compound	functional	work of separation per unit area [J/m²]	shortest interatomic distance across the interface [Å]	interface dipole Δ [eV]
C2/c Nb₂O₅(100) deposited on F4̄3m ZnS(110)	r2SCAN+rVV10	0.42	2.04	-0.45